Ag (Fm-3m), Os on Ag's site at the intrinsic stacking fault on (111) | r2SCAN | magnetic moment of Os far from the fault 0.88 Bohr magnetons